First-principles data

- Na₂MgSi₅O₁₂ clinopyroxene, Mg_{Na} center, site 2e at 0 0.05 0.25, in the growth that favours it most: r²SCAN with HSE06 band edges formation energy at the VBM for charge state +1 -3.14 eV
- Sr2MgAs2 [Cmc21], Se on As's site, site 4a at 0 0.44 0.8, in the growth that favours it most: r²SCAN+rVV10 with HSE06 band edges (remark: further charges may be stable) formation energy at the VBM for charge state +1 -0.54 eV, formation energy at the VBM for charge state 0 1.28 eV